1. bulk GaN (P63mc) in which phosphorus occupies 6.25% of the nitrogen positions (impurity density 2.7×10²¹ cm⁻³), periodically doped with neutral impurities, r2SCAN cell parameters from before doping, excluding SOC: r2SCAN (remark: not checked against measurements) number of free carriers each dopant contributes to the host bands 0.00
2. CH3CH2OH* → CH3CH2O* + H* on Ru(0001) at a DMBD precoverage of 1.3 nm⁻², 1.59 nm² cell, dmbd: 2,3-dimethylbutadiene: harmonic transition-state theory on r2SCAN+rVV10//rev-vdW-DF2 (remark: the same calculation in rev-vdW-DF2 missed its lab check on clean surfaces' barriers; any barrier to entering the layer is left out) log10 of the reactive uptake coefficient at 300 °C, excluding site blocking by the layer -0.7
3. intermediate in the aqueous cleavage of the Si-O bond of Si(CH3)2(OH)-OSiH3 (a cluster model of a low-k organosilicate) by HF with H3PO4, 3 further explicit waters, etchant at 1 mol/L, its parts already together, associative path; at this point: adduct: B3LYP-D4/C-PCM length of the Si–O bond to the leaving group 1.689 angstrom, Si–F bond distance (new bond) 1.714 angstrom, angle subtended at the central atom by the added group and the leaving group 93 deg
4. hexagonal zinc(II) oxide (ZnO) [P6_3mc], B4 structure, uniaxial strain εzz with z ⊥ (0001), εxx = εyy = 0: r2SCAN E_strain at tensile strain ε = 1.2% 1.3 meV/atom, E_strain at tensile strain ε = 3% 7.5 meV/atom, E_strain at tensile strain ε = 6% 29.3 meV/atom, E_strain at tensile strain ε = 9% 64.7 meV/atom, E_strain at tensile strain ε = 12% 111.3 meV/atom, E_strain at tensile strain ε = 13.5% 137.3 meV/atom
5. rearranged amorphous InGaZnO4 with OH, then modified by replacing OH with Cl (3.4 per nm²), recoil ejection of InCl from the surface, one run with InCl recoiling as a unit at an initial 14.02 eV along the outward normal, bound to the surface by 4 In–O bonds, its In starting 1.89 Å below the uppermost atom, 1.16 nm² supercell at 0 K: r2SCAN molecular dynamics (remark: a learned potential made the glass) InCl(OH) desorption angle, measured from the normal as it comes clear 6 deg, translational kinetic energy of InCl(OH) parallel to the surface at the moment of escape 0.01 eV, internal kinetic energy E_kin,int of InCl(OH) on clearing the surface 0.57 eV, Ek(slab) when the InCl(OH) gets clear of the surface 2.17 eV, maximum substrate atom displacement at the moment of InCl(OH) escape 2.64 angstrom
6. β-gallia, Ca_Ga-H_i pair, charge +1, spin 1/2, on the Ga site with 6 O at a mean 2.00 Å, about C1 symmetry, nucleus: Ga with 6 O at 1.94 to 2.07 Å, 4.39 Å from the atom with the most spin: PBEsol on HSE06 geometries (remark: the isotropic part lacks core polarization) isotropic hf interaction constant a of ⁶⁹Ga -12.0 MHz, axial hyperfine coupling constant b of ⁶⁹Ga (with A∥ = a + 2b) 0.78 MHz
7. tetragonal titania (TiO2) [I4_1/amd], anatase structure, shear on the (001) plane along [010], all other stress components relaxed: r2SCAN ΔV/V0 at shear strain γ = 1.4% 0.0 %, ΔV/V0 at shear strain γ = 3.5% -0.1 %, ΔV/V0 at shear strain γ = 7% -0.1 %, ΔV/V0 at shear strain γ = 10.5% -0.3 %, ΔV/V0 at shear strain γ = 14% -0.5 %, ΔV/V0 at shear strain γ = 17.5% -1.0 %
8. rock-salt magnesia, O_i defect, μ_tot(q = 0) = 0 μB, μ_tot(q = -1) = 1 μB: r2SCAN (remark: one charge is never the lowest (negative U); from an extrapolated curve; such values missed their lab check) reorganization energy in charge state -1, from the optimized geometry of charge state 0 3.25 eV, Huang–Rhys factor for lattice relaxation after the charge-state change 0 → -1, evaluated in charge state -1 43
9. a-SiO2 (1 OH per 6 Si, Si36O75H6 supercell), reaction Si-O + HBr → Si-Br + H-O of one molecule with one Si-O bond, for one representative 1.59 Å Si–O bond, attacked Si coordinated by 4 O, leaving O by 2 Si, Si–O–Si angle 172°: transition-state theory on r2SCAN+rVV10 (remark: not checked against measurements; the glass is a bond-switching model; rough, as the saddle's unstable mode wasn't resolved; the attacked bond doesn't fully break; no tunnelling or back reaction) log₁₀ A (pre-exponential factor A in s⁻¹, with zero-point correction, 25 °C) 11.2, log₁₀ of the elementary-step rate constant in s⁻¹ once the molecule has reached the bond, at 400 °C 3.5, decadic logarithm of the rate in s⁻¹, normalised per bond, with the dissolved molecules in equilibrium with 1 bar of gas at 400 °C -8.3, log₁₀ A (pre-exponential factor A in s⁻¹, with zero-point correction, 400 °C) 11.8, log₁₀ of the elementary-step rate constant in s⁻¹ once the molecule has reached the bond, at 900 °C 7.2, decadic logarithm of the rate in s⁻¹, normalised per bond, with the dissolved molecules in equilibrium with 1 bar of gas at 900 °C -2.7
10. rhombohedral Bi3SbTe6 [R-3m], H_Te defect, ordered alloy, 6c site coordinated by 3 Bi (mean distance 3.07 Å), elemental reservoirs: rev-vdW-DF2 with HSE06 band edges (remark: not checked against measurements) defect formation energy E^f for a mid-gap Fermi level 1.84 eV, thermodynamically stable charge state at EF = E_VBM + Eg/2 1 e
11. α-cristobalite SiO2(101) with 4.9 single silanols per nm², band of the symmetric Mo-Cl stretch of Cl bonded to Mo (one mode per cell) at the reacting site after the step O-H* + MoCl5 → O-MoCl4* + HCl, 1.6 nm² cell: PBEsol (remark: the product may have lower forms) average bond length for the stretching mode 2.244 angstrom
12. pristine Mo(110), band of the skeletal bend at O bonded to Al, C and two Mo (mixed with the rock of CH3 bonded to C; one mode per cell) at the reacting site after the step AlMe2(OiPr) → AlMe(OiPr)* + Me*, A_cell = 1.1 nm²: r2SCAN+rVV10 (remark: not checked against measurements; the product may have lower forms) surface-normal component of the infrared intensity per cell 1.8 km/mol
13. monoclinic HfO2 [P21/c], S on O's site next to interstitial H, charge 0, spin 1/2, on the O site with 3 Hf at a mean 2.08 Å, about C1 symmetry, nucleus: Hf with 1 H at 1.98 Å, 6 O at 2.05 to 2.39 Å and 1 S at 2.39 Å, 1.98 Å from the atom with the most spin: PBEsol on HSE06 geometries (remark: this charge is never the stable one) Voronoi spin population of the atom 0.110 electrons
14. cleavage of the Mo–O bond by HF in water for the MoO2(OH)-OMoO2OH cluster model of MoO3, microsolvated by 4 extra waters, 1 mol/L etchant, metal binds the entering ligand first: r2SCAN-D4/SMD//B3LYP-D4 (remark: this method missed its lab check; the metal has fewer neighbors than in many solids, so may react far more easily than its film; the metal may hold too few waters; ωB97M-V's barriers on metals are below measured ones; forms with a further bridge, which can be much lower, were left out) Gibbs free energy barrier at 25 °C (largest rise from the reactants or any preceding minimum) 40.6 kJ mol⁻¹, log10 of the per-bond transition state theory rate in s⁻¹ at 25 °C in 1 M etchant 5.7
15. a-GaZnO (Ga:Zn = 1:1), Zn atom (bonded to 4 O; 2.43 Å from the defect) at interstitial H (charge -1; as a hydroxyl; nearest metals Zn at 2.4 Å, Ga at 2.5 Å, Ga at 2.6 Å, Zn at 2.7 Å and Ga at 3.0 Å): LAK on r2SCAN geometries (remark: such values missed their lab check; a learned potential made the glass; metals trap two of the electrons; includes a lasting rearrangement of the glass) C_Q(⁶⁷Zn) -22.6 MHz
16. gas-phase conversion of PtCl2(CO)2 to Pt(SiCl3)Cl(CO)2 via silylation by SiHCl3 with release of HCl: ωB97M-V//ωB97X-D3(BJ) (remark: not checked against measurements) heat of reaction ΔH at 298 K -39.3 kJ mol⁻¹, Gibbs free energy of reaction at 100 °C and 1 bar -30.3 kJ mol⁻¹, Gibbs free energy of reaction at 200 °C and 1 bar -27.0 kJ mol⁻¹, Gibbs free energy of reaction at 300 °C and 1 bar -23.7 kJ mol⁻¹, Gibbs free energy of reaction at 400 °C and 1 bar -20.3 kJ mol⁻¹
17. wurtzite gallium(III) nitride [P6_3mc], In_Ga-Zn_Ga pair, charge 0, spin 1/2, about Cs symmetry, nucleus: In with 4 N at 2.10 to 2.12 Å, part of the defect, 5.0 Å from the atom with the most spin: HSE06 e²Qq/h of ¹¹⁵In 51.7 MHz, η_EFG 0.77, Voronoi spin population of the atom 0.003 electrons, net s-electron spin within the atom's projector augmented-wave sphere -0.003 electrons, p contribution to the site's PAW-sphere spin magnetisation 0.005 electrons, Nd↑ − Nd↓ in the atom's PAW sphere 0.005 electrons
18. freestanding (001)-oriented ZrO2 thin film 6 cation layers thick, cut from the ferroelectric orthorhombic Pca2_1 phase, polar axis along c, 1×2 cell, F⁻ adsorption on the positive face and F-for-O substitution on the negative face, 1 of each per 53 Å² cell: PBEsol on r2SCAN+rVV10 geometries (remark: not checked against measurements; includes the effect of the field from its faces' net charge; rough, as the bare film leaves this phase) E(modified film + released H2O) − E(bare film + consumed HF), per pair of charges added to the faces -0.714 eV
19. the reaction Ni(dmap)2* → Ni(CH3N(CH3)CH2C(CH3)O)(dmap)* + H* on Al/Ni-terminated NiAl(110) precovered with 1.2 dmap per nm², 1.64 nm² cell, dmap: 1-dimethylamino-2-propoxide: harmonic transition-state theory on r2SCAN+rVV10//rev-vdW-DF2 (remark: the same calculation in rev-vdW-DF2 missed its lab check on clean surfaces' barriers; the layer has a lower arrangement that the search missed; the search may have missed a lower arrangement of the layer; any barrier to entering the layer is left out; may be too fast, as any rise to the separated fragments isn't counted) log10 of the reactive uptake coefficient at 300 °C, excluding site blocking by the layer 0.0
20. outward S diffusion at RuAl(110) (Al/Ru termination), 1.3 S/nm², most stable site at 2.15–4.3 Å depth → most stable site at depth ≤ 2.15 Å: BEEF-vdW on rescaled rev-vdW-DF2 geometries (remark: not checked against measurements; metastable, as a structure with a displaced host atom lies lower; the saddle leads to a state with a displaced host atom; not the effective barrier, as the route passes a lower minimum that would trap the atom) transition-state energy relative to the initial state, excluding zero-point energy 0.72 eV
21. InS monolayer with the GaSe structure on polar monolayer Ga2Se3 with the α-In2Se3 structure, 1×1 on 1×1 cells, the polar layer strained to fit: r2SCAN+rVV10 (remark: not checked against measurements) biaxial strain of the α-In2Se3-type Ga2Se3 layer 2.10 %, absolute value of the vacuum potential step across an isolated α-In2Se3-type Ga2Se3 layer held at this lattice 1.223 V, biaxial strain of the GaSe-type InS layer 0.00 %
22. diamond cubic elemental silicon, Bi_Si-V_Si pair, charge -1, spin 1, about C3v symmetry, nucleus: Si with 3 Si at 2.34 Å and 1 Bi at 2.71 Å, 4.51 Å from the atom with the most spin, mean of 3 alike: DD-PBE0 on HSE06 geometries (remark: the isotropic part lacks core polarization) Si-29 contact hyperfine constant -12.6 MHz, axial component b of the ²⁹Si hyperfine tensor (A∥ = a + 2b) -3.26 MHz
23. Si0.5Ge0.5(100)-2×1 with one Cl saturating the dangling bond of each dimer atom, etch step H(g) → H (on the site's neighbour Ge), with the surface's Si-Ge parted (the first reaction of H• near the Si-Ge back bond of (*Ge)2SiCl2; once the site has reacted with 1 Cl2), near the site: one Ge that starts bonded to Si at 2.37, Si at 2.39, Si at 2.42 and Ge at 2.47 Å, 1.22 nm² cell: r2SCAN+rVV10 (remark: includes the strain of a crowded layer; one random arrangement of the alloy; the saddle may be that of another motion) ZPE correction to the activation energy from the adsorbed state 0.01 eV, zero-point energy difference, transition state minus isolated reactants 0.04 eV
24. bilayer of ZrSSe (Se-Zr-S from the bottom) on ZrSSe (S-Zr-Se from the bottom) in AbC AcB stacking, stacking order: bottom → top, anions: uppercase: optB86b-vdW (remark: not checked against measurements) VB edge position relative to E_vac on the upper side -5.853 eV, conduction band minimum relative to the top vacuum level -5.304 eV
25. gaseous MnBr, name: manganese monobromide: binary-encounter-Bethe (BEB) theory on G0W0 levels//ωB97X-D3(BJ) (remark: not checked against measurements) σ_ion (total, electron impact, 8 eV) 0.00923 Å², σ_ion (total, electron impact, 10 eV) 0.341 Å², σ_ion (total, electron impact, 12 eV) 1.25 Å², σ_ion (total, electron impact, 15 eV) 2.80 Å², σ_ion (total, electron impact, 20 eV) 4.84 Å², σ_ion (total, electron impact, 30 eV) 7.12 Å²
26. silicon vacancy close to the Si(111)/Si3N4 interface, d = 4.6 Å into Si from interface 1, 4 bonded Si neighbours: HSE06 (remark: one site in one model; a nearby site is lower; a lower state of another sort isn't counted; not converged with the cell's size; this method missed its lab check) effective electron correlation energy, U_eff, of the defect in charge state -1 0.50 eV
27. diamond(100)-(2×1), with one H on each dimer atom, after replacing 11.9 H per nm² by F, A = 1.01 nm² per surface cell: r2SCAN+rVV10 (remark: this method missed its lab check on level shifts) vacuum level shift relative to the unmodified surface, referenced to the electrostatic potential deep in the slab 3.30 eV
28. Cl diffusion along the Σ13 (320)[001] symmetric tilt grain boundary in fcc Cu: PBEsol (remark: the same calculation in r2SCAN missed its lab check; may depend on the cell's width) minimum activation energy over directions, referenced to bulk diffusion -0.42 eV, lowest grain-boundary diffusion activation energy relative to bulk, including the segregation energy -1.53 eV
29. the reaction 3 Hf(N(CH3)2)4(g) + SiCl4(g) → Hf2Si(s) + HfCl4(g) + 12 CH3NCH2(g) + 6 H2(g): r2SCAN+rVV10//rev-vdW-DF2 (remark: this method missed its lab check, putting depositions too far uphill) ΔE_elec of reaction 16.91 eV, thermodynamic driving force as ΔG of reaction at 200 °C, each gas at 1 bar 4.75 eV, thermodynamic driving force as ΔG of reaction at 300 °C, each gas at 1 bar 2.64 eV, thermodynamic driving force as ΔG of reaction at 400 °C, each gas at 1 bar 0.52 eV
30. aluminium nitride (AlN) [P6_3mc], ordered alloy with Sn on 1 of 8 Al sites, wurtzite, neutral Al7SnN8 cell (Cm), pulled along [0001] with lateral and shear stresses relaxed to zero: PBEsol (remark: not checked against measurements; may be of another magnetic state; the cell distorts with no load, and only one orientation of that was followed; earlier instabilities weren't tested) ideal tensile strength (first maximum of the true stress) 29.8 GPa, critical engineering strain εc at peak tensile stress 12.5 %, solute-induced relative change in the host's ideal strength in tension -27.6 %
31. gas-phase addition Mo((CH3)3CN)2(N(CH3)2)2 + HCl → Mo((CH3)3CNH)((CH3)3CN)(N(CH3)2)2Cl: transition-state theory with Eckart tunneling on r2SCAN-D4//ωB97X-D3(BJ) (remark: not checked against measurements; overstated, as the saddle lies below the reactants; may be far slower at low pressure) log10(k∞/cm³ molecule⁻¹ s⁻¹) at 100 °C -9.4, log10(k∞/cm³ molecule⁻¹ s⁻¹) at 200 °C -9.5, log10(k∞/cm³ molecule⁻¹ s⁻¹) at 300 °C -10.0, log10(k∞/cm³ molecule⁻¹ s⁻¹) at 400 °C -10.4
32. germanium-I, Ga_Ge-S_Ge pair, at the measured lattice, charge 0, spin 1/2, about C3v symmetry, nucleus: Ge with 4 Ge at 2.45 Å, 7.94 Å from the atom with the most spin, mean of 6 alike: PBEsol on HSE06 geometries (remark: the cell is far too small for this state; sensitive to the k-mesh; the isotropic part lacks core polarization) isotropic hyperfine coupling A_iso of the ⁷³Ge nucleus -12.8 MHz, b(⁷³Ge) (hyperfine tensor with A∥ = a + 2b) -0.21 MHz